Simulation summary

| Crystal | System | Functional | Remark | E$_{TS}$ relative to neutral site + H$_{2}$O(g) [eV] |
|---|---|---|---|---|
| regular Al-O bond in the near-interface region of Al$_{2}$O$_{3}$ on the (001) surface of Si | 1.8 Å into the amorphous Al2O3 from interface 1, the upper (001) face of Si against Al2O3, total charge 0, reaction: Al-O + H2O → Al-OH + H-O | HSE06 | one path at one site in one model; an end point may not be fully relaxed; more than one step, with one saddle converged; not checked against measurements | 0.54 |